Simulation summary

According to DFT (r2SCAN), ScAgS2 in P3m1, #156 has an elastic Debye temperature θ_D of 266.9 K.
According to DFT (r2SCAN), PbZrN2 in R-3m, #166 has an elastic Debye temperature θ_D of 439.5 K.
According to PET-MAD-S 1.6 (machine-learned potential), Mg2Au2Ga in Fdd2, #43 has an elastic Debye temperature θ_D of 194.0 K.
At the DFT (r2SCAN) level, LaC2 in C2/c, #15 shows an elastic Debye temperature θ_D of 344.0 K.
At the DFT (PBEsol) level, MnAu3 in Pm-3m, #221 (remark: not the ground state) shows an elastic Debye temperature θ_D of 168.8 K.
At the DFT (PBEsol) level, NiAs-type SnAu shows an elastic Debye temperature θ_D of 168.6 K.
According to DFT (r2SCAN), MoPdSe4 in P21/c, #14 has an elastic Debye temperature θ_D of 334.2 K.
At the DFT (r2SCAN) level, MgPtPd2 in P4/mmm, #123 shows an elastic Debye temperature θ_D of 288.5 K.